formula & space group & case & functional & remark & defect formation energy [eV] \\
\hline
Sc4AsS3 & I4/mmm & neutral S vacancy (site 1 of 2), 32-atom cell, from the pure elements & HSE06 & doubtful: it includes the strain energy of another functional's geometry & 4.23 \\
KLiPdCl6 & No. 149 & neutral Cl_i, pure-element reservoirs, 27-atom supercell & HSE06 & doubtful: it includes the strain energy of another functional's geometry & 1.27 \\
CuSn2GaO4 & C2/m & neutral Cu vacancy, 32-atom cell, from the pure elements & HSE06 & doubtful: it includes the strain energy of another functional's geometry & 1.30 \\
RhZnSn & No. 216 & neutral Zn_i, pure-element reservoirs, 24-atom supercell & SOGGA & doubtful: it includes the strain energy of another functional's geometry & -0.30 \\
Sc5AsSe4 & No. 71 & neutral Se_Sc (site 2 of 3), pure-element reservoirs, 30-atom supercell & HSE06 & doubtful: it includes the strain energy of another functional's geometry & 1.40 \\
Ba2Pt3Ga & Pmm2 & neutral Pt vacancy (next to 3 Pt), 24-atom cell, from the pure elements & PET-OMat-S (machine-learned potential) & - & 0.97 \\
MgSn3 & No. 139 & neutral V_Sn (site 2 of 2), Mg-rich limit, 32-atom supercell & HSE06 & doubtful: it includes the strain energy of another functional's geometry & 0.28 \\
Al3BN2P2 & No. 156 & neutral O_i, pure-element reservoirs, 32-atom supercell & vdW-DF-cx & doubtful: it includes the strain energy of another functional's geometry & -2.52 \\
CdGa2O4 & No. 111 & neutral V_O, pure-element reservoirs, 28-atom supercell & WC & doubtful: it includes the strain energy of another functional's geometry & 3.71 \\
YMnVSi2 & No. 119 & neutral Si_Mn, pure-element reservoirs, 25-atom supercell & PBEsol & doubtful & 0.11 \\
Sr3Pt4Zn4 & I-42m & neutral C interstitial, 33-atom cell, from the pure elements & BEEF-vdW & doubtful: it includes the strain energy of another functional's geometry & 2.39 \\
MgMnVP2O8F2 & P-1 & neutral F vacancy, 30-atom cell, from the pure elements & r2SCAN & - & 4.78 \\
RhPd3Te6 & No. 146 & neutral H_i, pure-element reservoirs, 30-atom supercell & optB88-vdW & doubtful: it includes the strain energy of another functional's geometry & 0.64 \\
CuGa5Te8 & No. 111 & neutral V_Te (next to 3 Ga), pure-element reservoirs, 28-atom supercell & MACE-MPA-0 (machine-learned potential) & - & 2.13 \\
MgNbPd6 & No. 123 & neutral Mg_Nb, pure-element reservoirs, 32-atom supercell & r2SCAN & - & 0.36 \\
MnPd6Al & P4/mmm & neutral Al-on-Mn antisite, 32-atom cell, from the pure elements & r2SCAN & - & -0.88 \\
HfPd2Cu & No. 123 & neutral V_Pd, pure-element reservoirs, 32-atom supercell & MS-B86bl & doubtful: it includes the strain energy of another functional's geometry & 2.55 \\
In2HfSe3 & No. 11 & neutral Hf_i, pure-element reservoirs, 48-atom supercell & r2SCAN+rVV10 & doubtful: it includes the strain energy of another functional's geometry & 1.16 \\
K2SnTeO6 & No. 146 & neutral K_i, pure-element reservoirs, 40-atom supercell & AM05 & doubtful: it includes the strain energy of another functional's geometry & 0.10 \\
Ca2MgPt7P3 & No. 119 & neutral Mg_i, pure-element reservoirs, 26-atom supercell & MS-B86bl & doubtful: it includes the strain energy of another functional's geometry & -0.08 \\
LaAlGe & No. 194 & neutral V_La (site 2 of 2), pure-element reservoirs, 48-atom supercell & PBEsol & - & 3.32 \\
Mg2RuSn & No. 194 & neutral Mg_Ru, pure-element reservoirs, 32-atom supercell & LDA & doubtful: it includes the strain energy of another functional's geometry & 0.38 \\
Ta6GaSb & Pm-3 & neutral Sb-on-Ta antisite, 32-atom cell, from the pure elements & HSE06 & doubtful: it includes the strain energy of another functional's geometry & 0.60 \\
HfPt7 & No. 12 & neutral N_i, Pt-rich limit, 32-atom supercell & HSE06 & doubtful: it includes the strain energy of another functional's geometry & 3.31 \\
Cr3Al4 & No. 139 & neutral V_Cr (8-fold site), Cr-rich limit, 35-atom supercell & r2SCAN+rVV10 & doubtful: it includes the strain energy of another functional's geometry & 1.38 \\
KMgCl3 & No. 127 & neutral V_K, pure-element reservoirs, 40-atom supercell & LDA & doubtful: it includes the strain energy of another functional's geometry & 5.50 \\
Hf2NiAl3 & P63/mmc & neutral Al-on-Ni antisite, 36-atom cell, from the pure elements & SCAN+rVV10 & doubtful: it includes the strain energy of another functional's geometry & 0.42 \\
VMoF6 & No. 148 & neutral Vac_V, pure-element reservoirs, 32-atom supercell & LDA & doubtful: it includes the strain energy of another functional's geometry & 2.33 \\
YAsTe & No. 129 & neutral V_Te, pure-element reservoirs, 48-atom supercell & HSE06 & doubtful: it includes the strain energy of another functional's geometry & 0.69 \\
Mg4Au2Ag3 & P-3m1 & neutral Ag vacancy (14-fold site), 36-atom cell, from the pure elements & r2SCAN+D3(BJ)-ATM+SOC & doubtful: it includes the strain energy of another functional's geometry & 0.64 \\
Ca3STe2 & No. 194 & neutral V_S, pure-element reservoirs, 36-atom supercell & r2SCAN & - & 5.32 \\
HfZrS3Te & No. 164 & neutral V_S (site 2 of 3), pure-element reservoirs, 36-atom supercell & MACE-MPA-0 (machine-learned potential) & doubtful: it includes the strain energy of another functional's geometry & 3.07 \\